DFT results

We ran r2SCAN on r2SCAN+rVV10 geometries on reacted InMe3 (split into C2H6ClIn (with Cl from the slab, with no bond to the surface) and CH3 (on Si)) on Si(111), with one Cl on each top Si atom (coverage 0.87 per nm²) (remark: other products may be lower) and found that its adsorbate-induced vacuum level shift relative to the adsorbate-free surface is -0.03 eV.

We ran r2SCAN on r2SCAN+rVV10 geometries on intact adsorbed AlCl3 on low-cristobalite SiO<sub>2</sub>(101) with surface Si–CH<sub>3</sub> species at an areal density of 4.9 nm⁻² (areal coverage of 0.61 per square nanometer) and found that its adsorbate-induced vacuum level shift relative to the adsorbate-free surface is 0.84 eV.

When intact adsorbed Cl2 on non-crystalline Si<sub>3</sub>N<sub>4</sub> functionalized with NH<sub>2</sub> at 4.3 groups/nm² and NH at 4.3 groups/nm² (areal coverage of 0.86 per square nanometer) is calculated with r2SCAN on r2SCAN+rVV10 geometries (remark: one small patch, and a learned potential made the glass; the surface is metastable, as it has a lower form), the adsorbate-induced vacuum level shift relative to the adsorbate-free surface is 0.88 eV.

We ran r2SCAN on r2SCAN+rVV10 geometries on intact adsorbed Zr(NMe2)4 on hydroxylated monoclinic HfO<sub>2</sub>(-111) surface (2.3 terminal OH/nm², 2.3 bridging OH/nm²) (areal coverage of 0.76 per square nanometer) (remark: at best metastable, as a reacted form is lower) and found that its adsorbate-induced vacuum level shift relative to the adsorbate-free surface is -0.69 eV.

When the adsorbed product of the step O-H* + TaCl5 → O-TaCl4* + HCl on hydroxyl-covered (0001) face of alpha-Al<sub>2</sub>O<sub>3</sub> bearing 15.3 bridged OH groups per square nanometre (areal coverage of 0.73 per square nanometer) is calculated with r2SCAN on r2SCAN+rVV10 geometries (remark: the product may have lower forms), the adsorbate-induced vacuum level shift relative to the adsorbate-free surface is 1.68 eV.

We ran r2SCAN on r2SCAN+rVV10 geometries on reacted SiMe3Cl (split into C3H9Si (on O) and Cl (on Zr)) on pristine monoclinic ZrO<sub>2</sub>(-111) (areal coverage of 0.75 per square nanometer) (remark: other products may be lower) and found that its adsorbate-induced vacuum level shift relative to the adsorbate-free surface is -0.19 eV.

We ran r2SCAN on r2SCAN+rVV10 geometries on intact adsorbed PH3 on bare amorphous InGaZnO4 (coverage 0.86 per nm²) (remark: one small patch, and a learned potential made the glass) and found that its adsorbate-induced vacuum level shift relative to the adsorbate-free surface is -0.93 eV.